Simulation summary

| Crystal | Method | Distance to the nearest Nb atom (at the easiest hop's saddle) [Å] | Height above the clean surface's outermost atom (at the easiest hop's saddle) [Å] | Bader charge (at the easiest hop's saddle) [e] | Magnitude of its Hirshfeld spin moment (at the easiest hop's saddle) [μB] |
|---|---|---|---|---|---|
| lone Al ad-atom on Nb(100) | r2SCAN+rVV10 | 2.59 | 1.49 | 0.10 | 0.00 |